Calculated properties

reaction of RhH(CO)4 with SiH4 to form Rh(SiH3)(CO)4 and H2 in the gas phase
functional: PBE0-D3(BJ)//ωB97X-D3(BJ)
remark: not checked against measurements
enthalpy of reaction at 298 K: -34.1 kJ/mol

non-crystalline InGaZnO4 formed by cooling at 270 kelvin per picosecond, O atom (bonded to 1 In, 1 Ga and 1 Zn; 3.90 Å from the defect) at interstitial H (charge -1; as a hydroxyl; nearest metals Zn at 2.6 Å, In at 2.6 Å, In at 2.7 Å, Ga at 3.0 Å and In at 3.4 Å)
functional: HSE06 on r2SCAN geometries
remark: such values missed their lab check; a learned potential made the glass; metals trap two of the electrons, and in HSE06 such forms are almost never as stable as charge +1
¹⁷O quadrupolar coupling constant C_Q: 5.21 MHz

an extra Cu atom in borophosphosilicate glass with three B and two P to 14 Si, charge -1, Fermi level at mid-gap, mean over cells' lowest sites
functional: DD-PBE0 on r2SCAN geometries
remark: not checked against measurements; the glass is a bond-switching model
E_sol (ref. free Cu atom): 0.66 eV

lone Mg atom on a substrate-free pristine 1T-ZrS2 single layer, at its adsorption site
functional: r2SCAN+rVV10
remark: this method missed its lab check
d⊥ from the sheet mid-plane: 2.55 Å

second transition state in the aqueous cleavage of the Si-O bond of Si(OSiH3)2(CH3)-OSiH3 (a cluster model of a low-k organosilicate) by NH3, 3 further explicit waters, etchant at 1 mol/L, associative path; at this point: Si-O breaks
functional: B3LYP-D4/C-PCM
r(Si–O_leaving): 2.449 Å
magnitude of the imaginary wavenumber: 115 cm-1

the reaction PF2* → PF* + F* on Ni/Si-terminated NiSi(111)
functional: r2SCAN+rVV10//rev-vdW-DF2
remark: the same calculation in rev-vdW-DF2 missed its lab check; the surface itself rearranges
Ea from the adsorbed reactant: 0.38 eV

P21/c monoclinic phase of Hf0.25Zr0.75O2 with Ge dopants occupying 3.12% of cation sites, 0 GPa, Zr24Hf7GeO64 quasirandom supercell, single configuration
functional: r2SCAN+rVV10
effective coordination number of O: 3.4
average bond length of O: 2.128 Å

tetragonal (P42/nmc) Hf0.5Zr0.5O2 with Al on 6.25% of the cation sites, Si on 3.12% of the cation sites and compensating vacancies on 1.56% of the O sites, stress-free, one quasi-random Zr15Hf14Al2SiO63 cell
functional: HSE06
remark: not checked against measurements; the tetragonal cell is distorted, and is tetragonal only on average
⟨ε∞⟩: 4.40